First-principles data

Compound, Symmetry, System, Theory, Remark, Result
CaCuTeF, P4/nmm, "+1.5% biaxial strain in the (001) plane, other dimensions held", SevenNet-0 (machine-learned potential), -, wavenumber of the lowest-lying optical phonon at the Brillouin zone centre (negative if imaginary) -31.04 cm-1
Zn6S2Se3Te, P3m1, -, PBEsol, -, atomic volume 22.2 Å³/atom
Zr2Zn3Ge, No. 25, -, r²SCAN, -, D_calc 7.356 g cm⁻³; average nearest-neighbor distance 2.589 Å; a-axis lattice constant 3.280 Å; unit-cell edge length b 4.240 Å; lattice constant c 7.325 Å; average Ge-site bond length (3 nearest neighbors) 2.481 Å
Mn4Fe2AlPb, No. 139, -, WC, -, total magnetic moment per atom 1.53 μB per atom
Rh3CoGa2, No. 164, -, HSE06, without LO-TO splitting, highest optical phonon frequency at Γ 245 cm-1
YNbSi, No. 129, -, PBEsol+DMFT, -, maximum long-time d-shell magnetic moment in the paramagnetic phase 0.117 Bohr magnetons; instantaneous d-shell moment (maximum over sites) 1.728 Bohr magnetons; mass enhancement m*/m 1.033
SrMg3SnN4, No. 8, "biaxial ε∥ = +1.5%, (001) plane", PBEsol, -, E_strain 2.689 meV atom⁻¹; direction-averaged in-plane stress σip (positive for tension) 1.949 GPa
pyrite-type GeN2, No. 205, -, HSE06, -, calculated electronic band gap 3.96 eV
BaCa3Te4, Cmmm, -, PBEsol, doubtful, average electron effective mass 0.35 m_e
Ti2Nb3N5, No. 187, -, r²SCAN, doubtful, formation energy from the elements -1.45 eV/atom
Ca2SnF8, No. 12, sheared by +1.5% between the [010] and [001] axes, r²SCAN+D3(BJ), -, mean clamped-ion dielectric constant 2.166; long-wavelength refractive index n∞ averaged over polarisation directions 1.472
GeSi6C, No. 160, "+2.4% strain along the [1-100] axis, no transverse cell relaxation", LDA, -, density of states within about 0.2 eV of the Fermi energy 0.037 states/eV per atom; E_strain 5.802 meV atom⁻¹; uniaxial stress (tension positive) 4.336 GPa